{"compound": "Si (001) (2×1 phase, H-capped elsewhere)", "system": "band of the rock of SiH3 bonded to Ge (2 modes per cell) at the reacting site after the step SiH4(g) → SiH3* + H* (at the two atoms of one dimer (bare Ge and bare Ge)), simulation cell of 2.4 nm²", "method": "DFT (PBEsol)", "remark": "not checked against measurements; the product may have lower forms", "infrared intensity per cell for polarization perpendicular to the surface [km/mol]": 0.8}
{"compound": "hydroxylated α-cristobalite SiO₂(101) (single silanols, 4.9 OH/nm²)", "system": "band of the torsion of OH bonded to Si (one mode per cell) at the reacting site after the step Hf-O-H* + ZrCl4 → Hf-O-ZrCl3* + HCl (earlier: HfCl4 binds at O-H and loses Cl as HCl, then H2O replaces the grafted group's Cl with OH, releasing HCl (three times)), simulation cell of 1.6 nm²", "method": "r2SCAN+rVV10", "remark": "not checked against measurements; the product may have lower forms; less sure, as it couples to atoms that were held", "infrared intensity per cell for polarization perpendicular to the surface [km/mol]": 0.2}